Computed values

Task: estimate the HSE06-D3(BJ)//r2SCAN+rVV10 result for the reaction [C4H9O3P]H* + Hf(NMe2)4 → [C4H9O3P]Hf(NMe2)3* + HNMe2 (Hf(NMe2)4 = tetrakis(dimethylamido)hafnium) at a full inhibitor layer of butylphosphonic acid (bound by BuPO3H2 + OH* → PC4H10O3* + H2O; 3.4 per nm²) on a-MoO3 surface (4.1 OH nm⁻²) representing the native oxide of molybdenum (cell footprint 1.46 nm²) (remark: not checked against measurements; a chelated product may be lower; its electronic state is in doubt; may be too low, as electrons probably enter the slab's coarsely sampled conduction band; one patch of a glass that a learned potential made).
Answer: final-state energy with products adsorbed, relative to reactants at infinite separation -2.52 eV and net reaction energy with reactants and products at infinite separation -1.89 eV

Task: estimate the rev-vdW-DF2//r2SCAN+rVV10 result for the reaction SiH3(NSi2H6) → SiH2(NSi2H6)* + H* at a full inhibitor layer of aniline (bound by aniline → C6H6N* + ½ H2; 2.7 per nm²), less one molecule per cell, on clean W(110) (cell footprint 1.48 nm²) (remark: not checked against measurements).
Answer: final-state energy with products adsorbed, relative to reactants at infinite separation -4.12 eV

Q: What does rev-vdW-DF2//r2SCAN+rVV10 give for the reaction Hf(NEtMe)4 → Hf(NEtMe)3* + NEtMe* (with further changes of bonds; Hf(NEtMe)4 = tetrakis(ethylmethylamido)hafnium) on hydroxyl-covered (-111) face of monoclinic-phase HfO2 with 2.3 singly coordinated and 2.3 bridging OH species per nm² (cell footprint 1.31 nm²) (remark: not checked against measurements; other bonds change too)?
A: The energy of the adsorbed products relative to the separated reactants, with surface annealing is -2.80 eV.

Q: What does rev-vdW-DF2//r2SCAN+rVV10 give for the reaction Ru(C6H6)(chd) → C12H13Ru* + H* (by C-H scission, on the surface's metal atoms; Ru(C6H6)(chd) = (benzene)(1,3-cyclohexadiene)ruthenium) on pristine cubic TaN(100), distorted (cell footprint 1.54 nm²) (remark: not checked against measurements; a structure isn't fully relaxed; its electronic state is in doubt; the ideal slab's distortion is peculiar to this cell)?
A: The final-state energy with products adsorbed, relative to reactants at infinite separation is -1.73 eV.

Q: What does optB88-vdW//r2SCAN+rVV10 give for the reaction TiBr4 → TiBr3* + Br* at a full inhibitor layer of aniline (bound by aniline → C6H6N* + ½ H2; 1.9 per nm²) on bare Ru(0001) (1.57 nm² cell) (remark: not checked against measurements)?
A: The final-state energy with products adsorbed, relative to reactants at infinite separation is -3.43 eV.

Q: What does r2SCAN+rVV10 give for the reaction Ru(C6H6)(chd) → Ru(C6H6)* + chd (Ru(C6H6)(chd) = (benzene)(1,3-cyclohexadiene)ruthenium) on beta-Si3N4 (0001) with 6.0 OH and 6.0 NH groups per nm² (cell footprint 1.50 nm²) (remark: not checked against measurements; the slab has a lower form)?
A: The final-state energy with products adsorbed, relative to reactants at infinite separation is 2.79 eV, the net reaction energy with reactants and products at infinite separation is 2.88 eV and the E_des of the gaseous product is 0.10 eV.

Q: What does HSE06-D3(BJ)//r2SCAN+rVV10 give for the reaction [C6H5FN]* + MoCl5 → Cl* + [C6H5FN]MoCl4 at a full inhibitor layer of FC6H4NH2 (bound by FC6H4NH2 + OH* → C6H5NF* + H2O; 3.6 per nm²) on amorphous Al2O3 with 7.2 OH per nm² (1.11 nm² cell) (remark: not checked against measurements; one patch of a glass that a learned potential made; the slab has a lower form)?
A: The net reaction energy with reactants and products at infinite separation is -0.06 eV.

Task: estimate the ωB97M-V//r2SCAN+rVV10 result for the reaction O-H* + HfCp(NMe2)3 → O-Hf(C5H5)(NMe2)2* + HNMe2 (HfCp(NMe2)3 = (cyclopentadienyl)tris(dimethylamido)hafnium) on OH-terminated 4H-SiC(0001) (one OH per surface Si atom) (cell footprint 0.98 nm²) (remark: not checked against measurements; on the hexagonally stacked one of this polytype's two terraces).
Answer: net reaction energy with reactants and products at infinite separation -0.97 eV and reaction energy from the separated reactants to the separated products, with the surface annealed -1.15 eV

Q: What does RPBE//r2SCAN+rVV10 give for the reaction C4H9S* → C4H9* + S* at a full inhibitor layer of butanethiol (bound by BuSH → C4H9S* + H*; 3.6 per nm²) on bare Si-Co-Si-terminated CoSi2(111) surface (cell footprint 1.10 nm²) (remark: r2SCAN+rVV10 missed its lab check on layers' densities and losses; the products may lie far above their lowest places)?
A: The E_rxn, adsorbed final state is -0.74 eV.

Task: estimate the r2SCAN+rVV10 result for the reaction MoO2Cl2 → MoO2Cl* + Cl* at a full inhibitor layer of 1-octanethiol (bound by OctSH → C8H17S* + ½ H2; 5.6 per nm²) on pristine (100) surface of TiN (cell footprint 1.78 nm²) (remark: not checked against measurements; other bonds change too).
Answer: final-state energy with products adsorbed, relative to reactants at infinite separation -1.16 eV

Task: estimate the ωB97M-V//r2SCAN+rVV10 result for the reaction Si-H* + Hf(NEtMe)4 → Si-Hf(NEtMe)3* + HNEtMe (Hf(NEtMe)4 = tetrakis(ethylmethylamido)hafnium) on (110)-oriented silicon terminated with one hydrogen per topmost surface atom (cell footprint 1.25 nm²) (remark: not checked against measurements; crowded by its periodic images).
Answer: net reaction energy with reactants and products at infinite separation -0.18 eV

Task: estimate the RPBE//r2SCAN+rVV10 result for the reaction HfCp(OMe)3 → Hf(OMe)3* + C5H5* (HfCp(OMe)3 = (cyclopentadienyl)trimethoxohafnium) on disordered RuO2 layer on Ru(0001), with 3.8 OH per nm² (a model of ruthenium's native oxide) (1.57 nm² cell) (remark: not checked against measurements; its electronic state is in doubt; one patch of a glass that a learned potential made).
Answer: energy of the adsorbed products relative to the separated reactants, with surface annealing 0.38 eV

Q: What does RPBE//r2SCAN+rVV10 give for the reaction C7H5O2* → C7H5O* + O* at a full inhibitor layer of benzoic acid (bound by PhCOOH → C7H5O2* + ½ H2; 5.4 per nm²) on clean Cu(111) (cell footprint 1.48 nm²) (remark: r2SCAN+rVV10 missed its lab check on layers' densities and losses; other bonds change too; the products may lie far above their lowest places)?
A: The E_rxn, adsorbed final state is 2.60 eV.

Q: What does r2SCAN+rVV10 give for the reaction HfCp2Cl2 → C10H9Cl2Hf* + H* (by C-H scission; HfCp2Cl2 = dichlorobis(cyclopentadienyl)hafnium) on clean Co(0001) (cell footprint 0.84 nm²) (remark: not checked against measurements)?
A: The energy of the adsorbed products relative to the separated reactants, with surface annealing is -2.08 eV.

Task: estimate the rev-vdW-DF2//r2SCAN+rVV10 result for the reaction Ge-H* + MoOCl4 → Ge-MoOCl3* + HCl on Ge(100)-(2×1):H with one H per dimer atom (cell footprint 1.28 nm²) (remark: not checked against measurements).
Answer: final-state energy with products adsorbed, relative to reactants at infinite separation -0.46 eV, net reaction energy with reactants and products at infinite separation -0.24 eV and E_des of the gaseous product 0.22 eV

Q: What does HSE06-D3(BJ)//r2SCAN+rVV10 give for the reaction [C2H5O]* + Hf(NMe2)4 → NMe2* + [C2H5O]Hf(NMe2)3 (Hf(NMe2)4 = tetrakis(dimethylamido)hafnium) at a full inhibitor layer of ethanol (bound by EtOH + OH* → C2H5O* + H2O; 5.7 per nm²), less one molecule per cell, on wurtzite CoO(0001) with 5.7 bridging OH per nm² (a model of cobalt's native oxide) (1.40 nm² cell) (remark: not checked against measurements; in the adsorbed product the ligand only bridges to the surface; other bonds change too)?
A: The final-state energy with products adsorbed, relative to reactants at infinite separation is -0.23 eV.